First-principles data

According to r2SCAN meta-GGA, Al8C3N4 (space group R-3m) has a density ρ of 3.10 g/cm^3, a decomposition energy (negative if stable) of 116 meV/atom, an E_coh per atom of 5.57 eV atom⁻¹ and a DOS at the Fermi level of 0.09 per eV per atom. Experimentally, Al8C3N4 (R-3m) has a density of 3.05 g/cm³. At the r2SCAN+rVV10 level, RhIn5Te3O18 (space group C2, #5) shows a density ρ of 6.90 g/cm^3, a decomposition energy (negative if stable) of -4 meV/atom and an E_coh per atom of 4.44 eV atom⁻¹. At the r2SCAN+rVV10 level, KHf12B16Bi7 (space group Pm, #6) shows a density ρ of 10.88 g/cm^3, a decomposition energy (negative if stable) of 54 meV/atom, an E_coh per atom of 6.32 eV atom⁻¹ and a DOS at the Fermi level of 0.22 per eV per atom. At the r2SCAN meta-GGA level, double perovskite ZrMgLa2O6 shows a density ρ of 6.13 g/cm^3, a decomposition energy (negative if stable) of 4 meV/atom and an E_coh per atom of 6.83 eV atom⁻¹. According to r2SCAN meta-GGA, Zr9Pb2N8 (space group P-3m1, #164) has a density ρ of 8.04 g/cm^3, a decomposition energy (negative if stable) of 42 meV/atom, an E_coh per atom of 6.65 eV atom⁻¹ and a DOS at the Fermi level of 0.40 per eV per atom. According to HSE06+D3, Ba3SnP8F48 (space group Cm, #8) has a density ρ of 3.24 g/cm^3 and a decomposition energy (negative if stable) of 5 meV/atom. According to r2SCAN meta-GGA, NiK2Sb2 (space group Cmcm, #63) has a density ρ of 4.04 g/cm^3, a decomposition energy (negative if stable) of 27 meV/atom and an E_coh per atom of 2.73 eV atom⁻¹. At the r2SCAN meta-GGA level, Ti2B16ON16(BO3)2 (space group P-3) shows a density ρ of 2.22 g/cm^3 and an E_coh per atom of 6.81 eV atom⁻¹.